Simulation summary

Crystal & System & Theory & Remark & Result \\
\hline
fluorinated bixbyite In2O3(111), with 3.4 F per nm² & reaction In(NH2)* + 2 F* → In vacancy + InF2(NH2)(g) at a top In atom (originally bonded to 3 O and 3 F), 1.78 nm² cell & r2SCAN+rVV10 & not checked against measurements & desorption energy of the etch product 6.38 eV \\
α-cristobalite SiO$_2$(101) surface with 4.9 single silanol groups per nm² & C atom (in a molecule with no bond to the surface; bonded to 3 H and N; one of 2 alike) of intact adsorbed Me2NNH2, coverage 0.61 × 10¹⁴ cm⁻² & r2SCAN+rVV10 & - & shortest bond length C-H 1.09 Å; longest bond length C-H 1.10 Å; bond length C-N 1.46 Å; height above the adsorbate-free surface's top heavy atom 2.5 Å \\